r2SCAN molecular dynamics run on molybdenum (110) (clean starting surface, added fluorine coverage 1.2 nm⁻²), recoil ejection of MoF from the surface, recoil of 9.008 eV along the outward normal given to the entire MoF group with the ligands it shares with neighbours, 10 Mo–Mo and 2 F–Mo surface bonds, Mo 1.48 Å beneath the top atom, cell area 0.84 nm², 0 K, one trajectory finished: kinetic energy of the MoF along the normal (at 144.28 fs) = 1.07 eV, kinetic energy of the MoF along the normal (at 185.59 fs) = 0.63 eV, kinetic energy of the MoF along the normal (at 240.6 fs) = 0.40 eV